Calculated properties

formula, symmetry, system, theory, remark, result
TiSi2, "Cmcm, no. 63", "osmium diffusing interstitially, axes a < c < b", RPBE on r2SCAN geometries, not checked against measurements, activation energy for migration in the [100] direction 3.18 eV; upper limit of the migration energy within the (010) plane 3.33 eV; upper bound on the 3D migration barrier 4.44 eV; dissolution energy of Os at the rate-limiting saddle point (reference: bulk osmium) 4.59 eV
"HfO2:Sc (Pca2₁, 6.25% cation-site substitution, 1.56% of O sites vacant for charge balance)", -, "(001) layer under equibiaxial strain of +2%, one Hf30Sc2O63 special quasi-random cell, domain-wall-free switching with interchange of spacer and polar sublayers", PBEsol, not checked against measurements, "ferroelectric switching barrier 16.5 meV per formula unit; reaction energy of polarization switching, E_final − E_initial, without dopant rearrangement 7.0 meV per formula unit; Ps = ΔP/2 along the c axis 43.6 μC cm⁻²"
"Si–Si bond-breaking reaction of F⁻ with SiF3-Si(SiH3)2GeH3, a cluster model for SiGe, in water", -, "3 additional explicit water molecules, 1 M etchant, associative mechanism", ωB97M-V/SMD//B3LYP-D4, this method missed its lab check, "ΔG of the first intermediate (adduct) vs. separated reactants at 25 °C -25.5 kJ/mol; ΔG‡(TS2) with respect to the separated reactants for Si–O bond formation at 25 °C -5.8 kJ/mol; free energy of intermediate 2 (an adduct) with respect to the isolated reactants at 25 °C -16.2 kJ/mol; Gibbs free energy of intermediate 3 (bond cleaved, new group on the central atom) relative to the separated reactants at 25 °C 0.8 kJ/mol; ΔG(separated reactants → product complex) at 25 °C -120.2 kJ/mol"
InGaZnO4, P2/m, "Au on Ga's site, Ga and Zn ordered in rows, charge -1, spin 1/2, about Cs symmetry, nucleus: O with 1 Ga at 1.91 Å, 2 Zn at 2.03 Å and 1 Au at 2.14 Å, 2.14 Å from the atom with the most spin", HSE06, -, ¹⁷O A-tensor eigenvalue of smallest magnitude -32.7 MHz; intermediate-magnitude principal value of the ¹⁷O hyperfine tensor -32.8 MHz; oxygen-17 hyperfine interaction tensor eigenvalue farthest from zero -90.4 MHz; core-polarization contribution to the ¹⁷O isotropic hyperfine coupling constant 15.8 MHz